Simulation summary

r2SCAN+rVV10 predicts that the band of the O-H stretch of OH bonded to Si (2 modes per cell) at the reacting site before the step O-H* + Hf(NEtMe)4 → O-Hf(NEtMe)3* + HNEtMe on low-cristobalite SiO2(101) (single-silanol coverage: 4.9 nm⁻²) (cell area 1.6 nm²) (remark: not checked against measurements) has an infrared intensity (per cell, field normal to the surface) of 8.9 km/mol.

r2SCAN+rVV10 predicts that the band of the antisymmetric Si-Cl stretch of Cl bonded to Si (one mode per cell) at the reacting site after the step SiH2Cl2(g) → SiHCl2* + H* (at neighbouring atoms of two dimers in one row (bare Ge and bare Ge)) on clean Si(001)-(2×1) surface (cell area 2.4 nm²) (remark: not checked against measurements; this method's intensities are noisy on Si and Ge, and weak ones by twofold or more; the product may have lower forms) has an infrared intensity (per cell, field normal to the surface) of 14 km/mol.